Computed values

We ran r2SCAN with half a core hole on an O atom (neighbours Zn at 1.89 Å (which has 3 O), Zn at 1.96 Å (4 O), Zn at 2.00 Å (4 O), Zn at 2.04 Å (4 O); 2.74 Å from the defect) at an O vacancy (charge +2; the missing O was bonded to 1 In and 3 Zn; nearest metals Zn at 2.0 Å, Zn at 2.5 Å, In at 2.5 Å, Zn at 2.9 Å and Zn at 3.2 Å) in reduced-density amorphous InGaZnO4 (ρ = 4.75 g cm⁻³) (remark: such values missed their lab check; a learned potential made the glass) and found that its ΔE_onset (O K-edge XAS, relative to the same atom without the defect) is 0.17 eV and its O K-edge absorption centroid shift relative to the same atom without the defect is -0.13 eV.